We ran r2SCAN on YTh4N5 (#166) and found that its orientationally averaged coefficient of linear thermal expansion αL at 300 K from fully quasiharmonic r²SCAN calculations is 7.5 10⁻⁶/K, its proportion of the positive part of the thermal expansion coefficient α at 300 K cancelled by phonons with Grüneisen parameter γ < 0, from the r2SCAN functional is 0.00 % and its average αK_T from 300 to 1000 K calculated with r²SCAN is 4.23 MPa/K.